Computed values

Compound; Method; n-SBH [eV]
Na(110) on top of 4H-structured SiC(11−20); r2SCAN+rVV10 with HSE06 band edges; 1.43